First-principles data

Li6F5Cl in P2/m, S substituting for F (site 2 of 3), 1 in 10 by LDA (remark: doubtful) => substitution energy 5.60 eV